Simulation summary

With r2SCAN meta-GGA, we obtain for interstitial Co (Co$_{\mathrm{i}}$) in alpha-AlF$_3$ (remark: the guest may have taken a host atom's site) a distance between Co and its nearest neighbor F in the +3 charge state of 1.82 angstrom.